Calculated properties

compound	symmetry	case	method	remark	average DOS within approximately ±0.2 eV of the Fermi level [states/eV per atom]
tetragonal Sr2CaAu2	P4/mbm	-	MS-PBEl	-	0.622
tetragonal Ag2Cu3	I4/mmm	-	HSE	-	0.225
hexagonal LaPtPdIn(11-20) surface	P-6m2	d_slab = 11.5 Å	SCAN+rVV10	doubtful	0.471
Sr2LaTe3	-	(11-20) film, about 9 Å thick ({110} on the underlying cubic axes), with Ba for the outermost Sr	GGA-PBEsol	-	0.360